Simulation summary

At the DFT (PBE) level, TiRuO₄ (#65) shows an electronic DOS in a window of about ±0.4 eV centered on the Fermi energy of 0.536 states/eV per atom, a DOS spin polarization near EF of -37.70 % and a largest local magnetic moment (spin contribution) of 0.758 μB.
At the LAK level, InAuSb₂ (#160) shows an electronic DOS in a window of about ±0.4 eV centered on the Fermi energy of 0.623 states/eV per atom.
At the r2SCAN meta-GGA level, PtSeTe (#164) (remark: doubtful) shows an electronic DOS in a window of about ±0.4 eV centered on the Fermi energy of 0.318 states/eV per atom.
According to DFT (PBE), CuGaS₂ (#31) has an electronic DOS in a window of about ±0.4 eV centered on the Fermi energy of 0.069 states/eV per atom.